Simulation summary

monoclinic CsInSe₂ in No. 15 | r²SCANh | E_f -1.2 eV atom⁻¹
arsenopyrite-type FeAsTe, no spin | r2SCAN meta-GGA | E_f -0.1 eV atom⁻¹